First-principles data

1. BaPd in Cmcm, relaxed using the r2SCAN functional, a the shortest axis and b the longest: r²SCAN with spin–orbit coupling areal ballistic conductance for transport normal to the (001) plane 0.0885 ×10¹⁵ S/m², areal ballistic conductance for transport normal to the (100) plane 0.0535 ×10¹⁵ S/m², areal ballistic conductance for transport normal to the (010) plane 0.0584 ×10¹⁵ S/m², areal ballistic conductance for transport normal to the (110) plane 0.0549 ×10¹⁵ S/m², areal ballistic conductance for transport normal to the (101) plane 0.0788 ×10¹⁵ S/m², areal ballistic conductance for transport normal to the (011) plane 0.0887 ×10¹⁵ S/m²
2. PuNi3-type YIr3, structure optimized with r2SCAN: r²SCAN with spin–orbit coupling areal ballistic conductance for transport normal to the (0001) plane 0.325 ×10¹⁵ S/m², areal ballistic conductance for transport normal to the (10-10) plane 0.362 ×10¹⁵ S/m², areal ballistic conductance for transport normal to the (11-20) plane 0.361 ×10¹⁵ S/m², areal ballistic conductance for transport normal to the (10-11) plane 0.359 ×10¹⁵ S/m²
3. L12 LiAu3, structure optimized with r2SCAN: r²SCAN areal ballistic conductance for transport normal to the (001) plane 0.598 ×10¹⁵ S/m², areal ballistic conductance for transport normal to the (110) plane 0.638 ×10¹⁵ S/m², areal ballistic conductance for transport normal to the (111) plane 0.641 ×10¹⁵ S/m²
4. CrB-type NbB in Cmcm, r2SCAN structure, axes c < a < b: GGA-PBEsol areal ballistic conductance for transport normal to the (111) plane 0.513 ×10¹⁵ S/m²
5. La5Ni2Al3 in Cmcm, structure optimized with r2SCAN, axes chosen so that a > c > b: HSE areal ballistic conductance for transport normal to the (001) plane 0.287 ×10¹⁵ S/m², areal ballistic conductance for transport normal to the (100) plane 0.245 ×10¹⁵ S/m², areal ballistic conductance for transport normal to the (010) plane 0.229 ×10¹⁵ S/m², areal ballistic conductance for transport normal to the (110) plane 0.237 ×10¹⁵ S/m², areal ballistic conductance for transport normal to the (101) plane 0.283 ×10¹⁵ S/m², areal ballistic conductance for transport normal to the (011) plane 0.245 ×10¹⁵ S/m²
6. SrAuSi3 in I4mm, structure optimized with r2SCAN: LAK areal ballistic conductance for transport normal to the (001) plane 0.174 ×10¹⁵ S/m², areal ballistic conductance for transport normal to the (100) plane 0.476 ×10¹⁵ S/m², areal ballistic conductance for transport normal to the (110) plane 0.490 ×10¹⁵ S/m², areal ballistic conductance for transport normal to the (101) plane 0.445 ×10¹⁵ S/m², areal ballistic conductance for transport normal to the (111) plane 0.473 ×10¹⁵ S/m²
7. ScRuSi in Pnma, r2SCAN structure, axes b < a < c: GGA-PBEsol areal ballistic conductance for transport normal to the (111) plane 0.599 ×10¹⁵ S/m²
8. LaPtAl in Pnma, geometry optimized at the r²SCAN level, axis convention b < a < c: LAK areal ballistic conductance for transport normal to the (111) plane 0.249 ×10¹⁵ S/m²